Computed values

We ran r2SCAN with spin–orbit coupling on electrons in Al2SiSe [I-42d] and found that its thermoelectric power (TEP) at 600 K with doping of 1e+18 per cubic centimetre is -551 uV/K, its thermoelectric power (TEP) at 600 K with doping of 1e+19 per cubic centimetre is -355 uV/K, its thermoelectric power (TEP) at 600 K with doping of 1e+20 per cubic centimetre is -178 uV/K and its thermoelectric power (TEP) at 600 K with doping of 1e+21 per cubic centimetre is -59 uV/K.
We ran r2SCAN with spin–orbit coupling on free carriers (electrons) in monoclinic ClH2LuO2 [P21/m] and found that its thermoelectric power (TEP) at 600 K with doping of 1e+18 per cubic centimetre is -597 uV/K, its thermoelectric power (TEP) at 600 K with doping of 1e+19 per cubic centimetre is -400 uV/K, its thermoelectric power (TEP) at 600 K with doping of 1e+20 per cubic centimetre is -211 uV/K and its thermoelectric power (TEP) at 600 K with doping of 1e+21 per cubic centimetre is -76 uV/K.